ReTcO5Cl [No. 129] | r2SCAN+rVV10 | maximum magnetic moment on an individual atom: 0.90 μB | net magnetization: 0.00 T | absolute value of the spin polarization at E_F: 0.0 % | ferromagnetic stabilization energy relative to the lowest competing magnetic order: -78 meV per magnetic atom
potassium copper molybdenum chloride (KCu2Mo2Cl9) [No. 174] | r2SCAN | E_f: -1.18 eV per atom
Na2SnP4O12 [No. 85] | r2SCAN | mass per unit volume: 3.30 g cm⁻³ | E_hull (compound itself excluded from the hull): 21 meV per atom | cohesive energy per atom: 5.05 eV per atom
K3AgAu2Sb2 [C2/m] | r2SCAN | net magnetization: 0.00 μB per atom